1. Sc2TlO4F [C2/m]: PBEsol mean distance from the Sc site to its 8 nearest neighbours 2.259 Å
2. ScNbO4 [C2/c]: PBEsol mean distance from the Sc site to its 8 nearest neighbours 2.222 Å